Computed values

α-quartz SiO2 (P3221), B on Si's site next to interstitial H, charge +1, spin 1/2, about C1 symmetry, nucleus: O with 1 B at 1.48 Å and 1 Si at 1.71 Å, with the most spin / PBEsol on HSE06 geometries (remark: HSE06, which gave the structure, may spread the hole too far) / a_iso(¹⁷O): -18.0 MHz / A_dip(¹⁷O) (A∥ = A_iso + 2A_dip): -65.1 MHz / quadrupolar coupling constant χ of oxygen-17: 7.30 MHz / spin density integrated over the atom's Voronoi cell: 0.416 electrons
β-Ga2O3 (C2/m), Ga-site vacancy (VGa), charge 0, spin 1/2, on the Ga site with 4 O at a mean 1.84 Å, about C1 symmetry, nucleus: O with 1 O at 1.31 Å and 1 Ga at 1.99 Å, 1.31 Å from the atom with the most spin / hybrid DFT (HSE06) (remark: this charge is never the stable one) / a_iso(¹⁷O): -38.2 MHz / A_dip(¹⁷O) (A∥ = A_iso + 2A_dip): -67.4 MHz / quadrupolar coupling constant χ of oxygen-17: -13.7 MHz / η: 0.55 / spin density integrated over the atom's Voronoi cell: 0.375 electrons / integrated s spin density inside the atomic PAW sphere: 0.007 electrons